| Formula | Symmetry | System | Theory | Remark | Result |
|---|---|---|---|---|---|
| cubic Al (aluminum) | Fm-3m, No. 225 | (111)[11-2] shear at a constant hydrostatic pressure of 8 GPa, other stress components relaxed, stress and strain relative to the hydrostatic state | DFT-r2SCAN | past the first instability in r2SCAN | shortest Al-Al distance (among the unstrained crystal's neighbours, at the highest stress) 2.71 Å; longest Al-Al distance (among the unstrained crystal's neighbours, at the highest stress) 3.02 Å |
| 4H-silicon carbide | P63mc, No. 186 | Ni(C), polytype 4H, site C(k), defect charge +2, Ni relaxed off-site (akin to interstitial + adjacent vacancy), scattering by free carriers excluded, direction-averaged | PBEsol (partly with r2SCAN force constants) + T-matrix and Boltzmann transport | the same calculation in r2SCAN missed its lab check on dopants that give free carriers; the defect's scattering is probably a little low; from a small supercell, whose images affect the defect strongly | threshold defect concentration (lowering the lattice thermal conductivity at 300 K by 10%) 1.5e+18 cm⁻³; threshold defect concentration (lowering the lattice thermal conductivity at 300 K by 50%) 2.6e+19 cm⁻³ |
| monoclinic hafnium oxide | P21/c, No. 14 | Cu(i), charge +2, spin 1/2, about Ci symmetry, nucleus: Cu with 4 O at 1.90 to 1.91 Å and 2 Hf at 2.55 Å, part of the defect and with the most spin | DFT-HSE06 | - | net spin on the atom (in its Voronoi cell) 0.639 electrons; net p spin on the atom (in its PAW sphere) -0.006 electrons; net d spin on the atom (in its PAW sphere) 0.660 electrons |
| Ti(OiPr)4 adsorbed on hydroxylated monoclinic ZrO2(-111), with 4.5 bridging OH per nm² | - | associative (non-dissociative) adsorption at 0.56 nm⁻² | HSE06-D3//r2SCAN+rVV10 | not checked against measurements; a bond of the surface opens | adsorption energy (negative if bound) -3.46 eV |
| O-site vacancy in amorphous quaternary In–Ga–Zn–O, In:Ga:Zn = 1:3:6 | - | independent structural model 2 with 154 atoms | DFT-HSE06 | a learned potential made the glass; not checked against measurements; the RPA puts such levels lower in energy; corrected for the glass's own relaxation | transition level below conduction band (+2/0, between each charge's most stable site) -0.18 eV |
| isolated system of one neutral potassium atom and one neutral scandium atom | - | lowest electronic state found, relative to the separated-atom limit | scalar-relativistic MP2 | not checked against measurements | interaction energy (1.2 Å apart) 44.18 eV; interaction energy (1.3 Å apart) 31.21 eV; interaction energy (1.4 Å apart) 22.19 eV; interaction energy (1.5 Å apart) 15.91 eV; interaction energy (1.6 Å apart) 11.46 eV; interaction energy (1.8 Å apart) 6.020 eV |
| methylated a-SiO2 representing SiOCH, with surface densities of 2.8 nm⁻² for Si-CH3 and 1.4 nm⁻² for OH | - | reaction O-H* + SiMe3Cl → O-SiMe3* + HCl (SiMe3Cl = chlorotrimethylsilane), cell footprint 1.45 nm² | r2SCAN+rVV10 | one patch of a glass that a learned potential made; the slab may have a lower form | length of the new Si-O bond in the product 1.66 Å |
| cubic TiN (titanium nitride) | Fm-3m, No. 225 | (311) face, relaxed 1×1 slab with N and Ti terminations, thickness 15.3 Å, interlayer spacing at the cut 0.64 Å, N-terminated side, Ti at a depth of 0.54 Å from the outermost atom | DFT-r2SCAN | r2SCAN probably overstates the clean faces' magnetism | outward displacement from the bulk site -0.10 Å; lateral displacement from the bulk site 0.08 Å; Bader charge 1.95 e; shortest Ti-N distance 1.909 Å; atomic magnetic moment 0.00 μB |
| reaction TaI* → Ta* + I* on N-terminated ε-TaN(10-11) | - | - | r2SCAN+rVV10//rev-vdW-DF2 | the same calculation in rev-vdW-DF2 missed its lab check | activation barrier from the adsorbed reactant 0.42 eV |
| tetragonal Y-Cu-Al compound YCu4Al8 | I4/mmm, No. 139 | geometry optimized at the r²SCAN level | r2SCAN + spin-orbit coupling + Boltzmann transport with a constant relaxation time | the same calculation in r2SCAN missed its lab check on Hall coefficients for a constant mean free path; a component's sign depends on the scattering that is assumed | ordinary weak-field Hall coefficient at 295 K (negative if electron-like) (field along a) 4.60 ×10⁻¹⁰ m³/C; ordinary weak-field Hall coefficient at 295 K (negative if electron-like) (field along c) 1.65 ×10⁻¹⁰ m³/C; ordinary weak-field Hall coefficient at 295 K (negative if electron-like) (averaged over directions) 3.62 ×10⁻¹⁰ m³/C |
| interstitial H in amorphous In-Zn oxide (In:Zn = 1:5) | - | charge -1, as a hydroxyl whose O is bonded to Zn at 1.96 Å, Zn at 2.03 Å, In at 2.46 Å, with the next O 1.83 Å from H | DFT-r2SCAN | a learned potential made the glass; this method's wavenumbers just missed their lab check | harmonic O-H stretch wavenumber 3473 cm-1; O-H bond length 0.976 Å; Bader charge of H 0.57 e |
| amorphous InGaZnO4 | - | Zn atom (neighbours O at 2.00, 2.02, 2.03 and 2.44 Å; H at 1.59 Å; nearest metal Zn at 2.85 Å; 1.59 Å from the defect) at interstitial H (charge -1; as H on metal; nearest metals Zn at 1.6 Å, In at 2.1 Å, Zn at 2.8 Å, In at 3.0 Å and Ga at 3.3 Å) | HSE06 ΔSCF on r2SCAN geometries | not checked against measurements; a learned potential made the glass; usually not the lowest form at this charge; without the cell's charged background, about 0.2 eV higher per unit of positive charge | core-level Zn 2p binding-energy shift (relative to its element's mean in the defect-free film) 0.04 eV |
| an isolated pair of neutral Ru and In atoms | - | lowest electronic state found, head-on collision, by centre-of-mass energy | scalar-relativistic LDA | not checked against measurements | distance of closest approach (at 1000 eV) 0.701 Å; distance of closest approach (at 3000 eV) 0.504 Å |
| beta-gallium oxide | - | Pb(Ga), charge +1, on the Ga site with 6 O at 1.94 to 2.07 Å, atom: O with 2 Ga at 1.86 to 1.97 Å and 1 Pb at 2.11 Å, 2.1 Å from the defect | HSE06 ΔSCF on r2SCAN geometries | such values missed their lab check | core-level O 1s binding-energy shift (relative to the same site in the perfect crystal) 0.61 eV; core-level O 1s binding-energy shift (relative to the mean over O's sites in the perfect crystal) 0.38 eV |
| clean Ru(0001) surface | - | Si atom (bonded to 3 Ru of the surface) of the adsorbed product of the step SiH2* → SiH* + H* (earlier: SiH4 dissociates at its bond to H, then the fragment gives H to the face), coverage 0.99 × 10¹⁴ cm⁻² | r2SCAN on r2SCAN+rVV10 geometries | one H had left the Si atom beforehand, which the equation doesn't show; the product may have lower forms | Bader charge of Si (ground state) 0.64 e; Bader charge of Si (with the core hole, counting its charge) -0.08 e; adsorbate's gain of Bader electrons with the core hole (which overstates the charge transfer) 1.72 |
| isolated system of one neutral oxygen atom and one neutral tantalum atom | - | lowest electronic state found, relative to the separated-atom limit | scalar-relativistic LDA | not checked against measurements; lacks spin-orbit coupling, which matters here | interaction energy (1.4 Å apart) -6.364 eV; interaction energy (1.5 Å apart) -8.850 eV |
| native copper oxide modeled as Cu2O(100) with 5.6 bridging OH nm⁻² | - | reaction O-H* + SiMe2(NMe2)2 → O-SiMe2(NMe2)* + HNMe2 (SiMe2(NMe2)2 = bis(dimethylamino)dimethylsilane), cell footprint 1.43 nm² | r2SCAN+rVV10 | - | length of the new Si-O bond in the product 1.65 Å |
| near-interface N vacancy in Si3N4/Si(001) | - | 0.3 Å into the amorphous Si3N4 from interface 1, total charge +1, reaction: among the atoms of the N vacancy + H2, a step that breaks H-H and forms Si-H, Si-N and Si-H | DFT-HSE06 | one path at one site in one model; not checked against measurements | reaction energy (final less initial state) -2.26 eV |
| (0001) face of beta-Si3N4 bearing 6.0 NH2 and 6.0 NH species per square nanometre | - | surface N atom (bonded to H and Si, and to Zr of the adsorbate; donating an H bond to N; level with the adsorbate-free surface's top heavy atom) beside the adsorbed product of the step N-Zr(C5H5)(NMe2)2* + NH3 → N-Zr(C5H5)(NH2)(NMe2)* + HNMe2 (earlier: ZrCp(NMe2)3 binds at N-H and loses NMe2 as HNMe2), coverage 0.67 × 10¹⁴ cm⁻² | r2SCAN ΔSCF on r2SCAN+rVV10 geometries | its lab check passed, but had no case like this; the product may have lower forms | core-level N 1s binding energy (from the vacuum level of the adsorbate-free surface, calibrated to one measured line) 400.28 eV; core-level N 1s binding-energy shift (relative to the substrate's own line) -0.14 eV; initial-state part of the N 1s shift (relative to the substrate's own line) -0.07 eV; final-state (screening) part of the N 1s shift (relative to the substrate's own line) -0.07 eV |
| the gas-phase dissociation W(CF3)Cl5 → WCl5 + CF3 | - | - | PBE0-D3(BJ)//ωB97X-D3(BJ) | not checked against measurements | bond dissociation energy at 0 K 0.79 eV |
| diamond cubic silicon | - | Ta(i), spin-polarized, total moment 3 μB at charge state +2 and 2 μB at charge state +1 | DD-r2SCAN | the spin is unsure; such barriers missed their lab check, and real ones can be far lower | Marcus capture barrier (electron capture at charge +2) 2.25 eV; classical capture barrier from the configuration-coordinate curves (hole capture at charge +1) 0.09 eV; Marcus capture barrier (hole capture at charge +1) 0.09 eV |
| HF-covered rutile TiO2(110) (0.9 HF/nm², initially bare) | - | simulation cell with a 1.15 nm² cross-section parallel to the surface | r2SCAN+rVV10 | sensitive to the slab's thickness | shift of the vacuum level from the unmodified surface (against the potential deep in the slab) 0.00 eV |
| C15 TaCr2 | - | geometry optimized at the r²SCAN level | r2SCAN + Boltzmann transport with a constant mean free path | this method missed its lab check | ordinary weak-field Hall coefficient at 295 K (negative if electron-like) 0.896 ×10⁻¹⁰ m³/C |
| gas-phase reaction Zr(vinyl)(NMe2)3 → Zr(NMe2)3 + vinyl | - | - | PBE0-D3(BJ) | - | Zr-C distance to the leaving ligand in the reactant 2.258 Å; total Wiberg-Mayer bond order to the leaving ligand 0.75; relaxed force constant of the bond that breaks 172 N/m; Bader charge on the leaving ligand in the reactant -0.63 e; electronic dissociation energy to unrelaxed fragments 384 kJ/mol |